Simulation summary

With r2SCAN+rVV10, we obtain for the band of the bend of CH bonded to two C and Ru (the 2nd highest in wavenumber of 6 such; one mode per cell) at the reacting site after the step Si-H* + RuCp2 → Si-Ru(C5H5)* + CpH on Si(100)-(2×1):H with one H bonded to each Si of every dimer (in-plane cell area of 1.2 nm²) (remark: not checked against measurements; this method's intensities are noisy on Si and Ge, and weak ones by twofold or more; the product may have lower forms) an infrared intensity per cell for polarization perpendicular to the surface of 0.1 km/mol.

With rev-vdW-DF2, we obtain for the band of the antisymmetric Mo-Cl stretch of Cl bonded to Mo (the lower in wavenumber of 2 such; one mode per cell) at the reacting site before the step O-MoCl4* + NH3 → O-MoCl3(NH2)* + HCl (earlier: MoCl5 binds at O-H and loses Cl as HCl) on α-cristobalite SiO2(101) with 4.9 single silanols per nm² (1.6 nm² cell) (remark: not checked against measurements; less sure, as it couples to atoms that were held) an infrared intensity per cell for polarization perpendicular to the surface of 5.8 km/mol.

With PBEsol, we obtain for the band of the rock of CH3 bonded to C (mixed with the rock of CH2 bonded to C and N; the 4th highest in wavenumber of 4 such; one mode per cell) at the reacting site after the step Hf(NEtMe)4 → Hf(NEtMe)3* + NEtMe* on pristine β-Si3N4(0001) (in-plane cell area of 1.5 nm²) (remark: not checked against measurements; the product may have lower forms; rough, from few k-points) an absolute IR intensity A per cell (E ∥ surface, both directions summed) of 1.7 km/mol.